Simulation summary

LuBiO4 (space group C2/c, No. 15) by PBEsol -> computed largest Eg near the Fermi energy 3.007 eV, computed energy gap between occupied and unoccupied states 0.505 eV
ordered inverse spinel Mg2TiO4, substitutional Zr impurity at the Ti site (ZrTi), 1 in 4 by HSE06 -> computed largest Eg near the Fermi energy 5.259 eV, computed energy gap between occupied and unoccupied states 5.259 eV
ordered Cd0.75Hg0.25S (space group Pm, No. 6), substitutional Li impurity at the Cd site (LiCd) (site 2 of 3), 1 in 12 by HSE06 -> computed largest Eg near the Fermi energy 1.778 eV, computed energy gap between occupied and unoccupied states 0.000 eV
NaC4N3 (space group P-1, No. 2), substitutional B impurity at the C site (BC) (site 2 of 4), 6.25% B by WC -> computed largest Eg near the Fermi energy 3.256 eV, computed energy gap between occupied and unoccupied states 0.097 eV